Computed values

Q: What does PET-OMAD-S (machine-learned potential) give for rock-salt ScAs (space group Fm-3m) (at 15 GPa) (remark: without LO-TO splitting)?
A: The highest optical phonon frequency at Γ is 308 cm-1.

Q: What does PET-OMAD-S (machine-learned potential) give for collapsed tetragonal CaFe₂As₂ (space group I4/mmm) (remark: without LO-TO splitting)?
A: The highest optical phonon frequency at Γ is 329 cm-1.

Task: estimate the PBEsol result for AlBPSb (space group P3m1) (at a pressure of 12 GPa) (remark: without LO-TO splitting).
Answer: highest optical phonon frequency at Γ 742 cm-1

Q: What does PET-OMat-S (machine-learned potential) give for hexagonal TiB₂ (+2% (0001) biaxial strain, out-of-plane dimension fixed) (remark: without LO-TO splitting)?
A: The highest optical phonon frequency at Γ is 809 cm-1.

Q: What does PBEsol give for Ba₂CuO₂Cl (space group R-3m) (remark: without LO-TO splitting)?
A: The highest optical phonon frequency at Γ is 645 cm-1.

Q: What does PBEsol give for O3-NaRhO2 (space group R-3m) (-4.5% biaxial strain in the (0001) plane) (remark: without LO-TO splitting)?
A: The highest optical phonon frequency at Γ is 542 cm-1.

Task: estimate the PBEsol result for AlB2-type VB₂ (remark: without LO-TO splitting).
Answer: highest optical phonon frequency at Γ 934 cm-1

Task: estimate the PET-OMAD-S (machine-learned potential) result for antifluorite Rb2Se (space group Fm-3m) (remark: without LO-TO splitting).
Answer: highest optical phonon frequency at Γ 100 cm-1